{"compound": "Cu2FeSnS4", "space_group": "I-42m", "system": "+4.5% uniaxial strain along [110]", "method": "r²SCAN", "magnetic moment [μB/atom]": 0.50}
{"compound": "cubic FeSi", "space_group": "#225", "experiment": "FeSi (phase not stated): saturation moment per atom = 0.1 μB (5 K, disordered alloy, per Fe atom, magnetisation measurements)", "method": "r²SCAN", "remark": "not the ground state", "magnetic moment [μB/atom]": 1.22}